Simulation summary

Task: estimate the r²SCAN+rVV10 result for Ac5SbSe4 (space group R-3m).
Answer: mean binding energy of F in the voids 5.67 eV per atom, swelling on filling with F 4.6 %, energy above rivals once filled with F 67 meV per atom, mean binding energy of the F that fills it 5.67 eV, size of the change of volume for each F atom added 7.5 Å³ and F atoms taken up per formula unit 2

Task: estimate the r²SCAN+rVV10 result for Pm2AsS (space group I41/amd) (remark: 4f levels left out).
Answer: mean binding energy of F in the voids 4.62 eV per atom, swelling on filling with F 8.4 %, energy above rivals once filled with F 165 meV per atom, mean binding energy of the F that fills it 4.62 eV and size of the change of volume for each F atom added 8.3 Å³